Calculated properties

- NaAsSeS (space group Cc, No. 9): r2SCAN+rVV10 bulk modulus B0 21 GPa
- BaTa₆O₁₆ (space group Amm2, No. 38): r2SCANh V/N 13.0 Å^3/atom
- BaBO₃ (space group Pnma, No. 62): DFT (r2SCAN) (remark: the magnetic order is undecided) largest local moment 0.43 μB, saturation magnetisation μ_0M_s 0.00 T, energy advantage of parallel spin alignment over the best alternative arrangement 0.0 meV per magnetic atom
- CsCaInS3 (space group Cmcm): vdW-DF3-opt2 V/N 29.1 Å^3/atom
- BaAs₂O₆ (space group P3̄1m, No. 162): DFT (r2SCAN) net magnetization 0.00 Bohr magnetons per atom
- Li₅Ti₄Nb₅SiO₂₅ (space group P1, No. 1): DFT (r2SCAN) bulk modulus B0 153 GPa
- Na3SnCl7 (space group Cm), (010) surface: r2SCAN+rVV10 specific surface energy 0.23 J/m²
- Al₃CrO₆ (space group R3, No. 146), double counting: following, kelvin: 600: r2SCAN+DMFT at 600 K, paramagnetic maximum persistent local moment μ_loc (one Cartesian component, paramagnetic DMFT) 2.93 μB, highest DMFT-calculated instantaneous local moment along the quantization axis 3.06 μB
- Cs4CdTe3 (space group P42/mnm): r2SCAN+rVV10 ΔHf -1.09 eV per atom
- ScZrZnGa₃Al₁₀ (space group P4mm, No. 99): DFT (r2SCAN) elastic shear modulus 57 GPa, Young's modulus E 143 GPa
- orthorhombic Ag₃Sn, (001) surface, alternative slab cut: DFT (r2SCAN) specific surface energy 0.68 J/m²
- Y₄TaN₅ (space group C2/m, No. 12): DFT (r2SCAN) ΔHf -1.79 eV per atom
- YScTi (space group P63/mmc), start: PBEsol: G0W0 from PBEsol electron lifetime at 2 eV (G0W0 on PBEsol) 2.4 fs, electron λ_inel (2 eV, G₀W₀ on PBEsol) 0.3 nm, PBEsol+G0W0 quasiparticle lifetime of holes 2 eV below the Fermi level 1.3 fs, inelastic mean free path λh for holes at 2 eV from one-shot GW with a PBEsol starting point 0.5 nm, electron λ_inel (5 eV, G₀W₀ on PBEsol) 0.2 nm
- ordered Hf₀.₇₅Zr₀.₂₅O₂ (space group I4̄2m, No. 121): DFT (r2SCAN) bulk modulus B0 197 GPa
- Mg₁₇HgSi₉ (space group R3, No. 146), temperature: 300, bands: hse06, carriers: holes, doping: 19: AMSET without the carriers' screening of phonons (r2SCAN's bands fitted to HSE06's, with spin-orbit coupling) AMSET-predicted Seebeck coefficient α at nh = 10¹⁹ cm⁻³ and T = 300 K 324 μV/K, p-type PF_max (AMSET, 300 K) 37.0 μW/(cm K²), (S²σ)_max for hole doping along the highest-PF axis (AMSET, T = 300 K) 37.3 μW/(cm K²), AMSET p-type PF_best/PF_worst at 300 K and the optimal doping for the best axis 1.0, peak p-type ZT at 300 K with an assumed lattice thermal conductivity 0.71
- LaLuTi₂O₅S₂ (space group I4mm, No. 107): DFT (r2SCAN) ΔHf -3.15 eV per atom